{"compound": "Ni7Sc", "space_group": "P-6m2", "method": "r2SCAN", "net magnetic moment μ [μ_B/atom]": 0.4}
{"compound": "CrIr2Zn", "space_group": "P4/mmm", "method": "r2SCAN", "net magnetic moment μ [μ_B/atom]": 0.0}
{"compound": "GdAuO3", "space_group": "Pbcm", "method": "r2SCAN", "net magnetic moment μ [μ_B/atom]": 0.0}
{"compound": "PuCrAcO6", "space_group": "P-31c", "method": "r²SCAN+U", "net magnetic moment μ [μ_B/atom]": 0.6}
{"compound": "PaMn3Na4Se8", "space_group": "R-3m", "method": "r2SCAN", "net magnetic moment μ [μ_B/atom]": 0.9}
{"compound": "MnNa2GeO4", "space_group": "Pc", "method": "r²SCAN+U", "net magnetic moment μ [μ_B/atom]": 0.0}
{"compound": "SrCrF4", "space_group": "C2/c", "method": "r²SCAN+U", "net magnetic moment μ [μ_B/atom]": 0.7}
{"compound": "CoAgAsO4", "space_group": "I-4", "method": "r²SCAN+U", "net magnetic moment μ [μ_B/atom]": 0.4}
{"compound": "CrYbSb3", "space_group": "Pbcm", "method": "r2SCAN", "net magnetic moment μ [μ_B/atom]": 0.0}
{"compound": "VTaSr2O6", "space_group": "P21/c", "method": "r²SCAN+U", "net magnetic moment μ [μ_B/atom]": 0.0}
{"compound": "Cs2BiC2O6", "space_group": "C2/m", "method": "r2SCAN", "net magnetic moment μ [μ_B/atom]": 0.0}
{"compound": "MnPbK2Br6", "space_group": "R-3", "method": "r²SCAN+U+rVV10", "net magnetic moment μ [μ_B/atom]": 0.0}
{"compound": "C12H16Br4CuN2", "space_group": "P-1", "method": "r²SCAN+rVV10", "net magnetic moment μ [μ_B/atom]": 0.0}
{"compound": "Ti3FeNaO8", "space_group": "Cm", "method": "r²SCAN+U", "net magnetic moment μ [μ_B/atom]": 0.0}
{"compound": "CuTlCsF6", "space_group": "Imma", "method": "r2SCAN", "net magnetic moment μ [μ_B/atom]": 0.0}
{"compound": "Ir4Cu3O12", "space_group": "Im-3", "method": "r²SCAN+U", "net magnetic moment μ [μ_B/atom]": 0.4}
{"compound": "MnPuO6H2", "space_group": "Cm", "method": "r²SCAN+U", "net magnetic moment μ [μ_B/atom]": 0.5}
{"compound": "Sc2Mn2C3", "space_group": "C2/m", "method": "r2SCAN", "net magnetic moment μ [μ_B/atom]": 0.0}
{"compound": "VMnRu2", "space_group": "P4/mmm", "method": "r2SCAN", "net magnetic moment μ [μ_B/atom]": 1.0}
{"compound": "MoV3K2F12", "space_group": "R-3m", "method": "r²SCAN+U", "net magnetic moment μ [μ_B/atom]": 0.6}
{"compound": "Rh5VTi6", "space_group": "Cmmm", "method": "r2SCAN", "net magnetic moment μ [μ_B/atom]": 0.0}
{"compound": "CuZr", "space_group": "Cm", "method": "r2SCAN", "net magnetic moment μ [μ_B/atom]": 0.0}
{"compound": "Fe2Ba3O8", "space_group": "C2/m", "method": "r²SCAN+U", "net magnetic moment μ [μ_B/atom]": 0.0}
{"compound": "IrMgO4", "space_group": "P21/c", "method": "r2SCAN", "net magnetic moment μ [μ_B/atom]": 0.0}
{"compound": "Zn9Au4Ti11", "space_group": "Cmmm", "method": "r2SCAN", "net magnetic moment μ [μ_B/atom]": 0.1}
{"compound": "Tc2NiRbO8", "space_group": "C2/m", "method": "r²SCAN+U", "net magnetic moment μ [μ_B/atom]": 0.1}
{"compound": "Rb3NaCu2F9", "space_group": "P-3m1", "method": "r2SCAN", "net magnetic moment μ [μ_B/atom]": 0.0}
{"compound": "PtCoW", "space_group": "Imm2", "method": "r2SCAN", "net magnetic moment μ [μ_B/atom]": 0.0}
{"compound": "molybdenum trifluoride", "space_group": "R-3c", "method": "r²SCAN+U", "net magnetic moment μ [μ_B/atom]": 0.0}
{"compound": "Cd2AgCe", "space_group": "Fm-3m", "method": "r2SCAN", "net magnetic moment μ [μ_B/atom]": 0.0}
{"compound": "CoMnC", "space_group": "P21/c", "method": "r2SCAN", "net magnetic moment μ [μ_B/atom]": 1.2}
{"compound": "SrCeAgSe3", "space_group": "Cmcm", "method": "r²SCAN+rVV10", "net magnetic moment μ [μ_B/atom]": 0.0}